monoclinic Lu3Cu2AgO6 [C2/m, no. 12]; r2SCAN+rVV10; energy of mixing from LuCuO2 and LuAgO2 in the R-3m structure: 15.16 meV/atom